Computed values

r2SCAN gives oxygen interstitial in a-InGaZnO4 (site forming a peroxide in charge state 0, one O bonded to Ga (1.88 Å) and Zn (2.07 Å), the other to two Zn (2.00 and 2.22 Å)) (remark: a learned potential made the glass; not checked against measurements, and a related check on crystals missed; a single hole may be bound too weakly; one site in one model) a (0/−) level's depth below the conduction band minimum of 0.64 eV and a (0/−) level relative to the valence band maximum of 0.80 eV.